Within HISS, Cd2GeSn3Se6 (space group C2/m) (remark: doubtful: the cell and its end members may not have kept one structure) is found to have an energy of mixing from CdSnSe2 and GeSnSe2 in the P4/mmm structure of 4.873 meV/atom.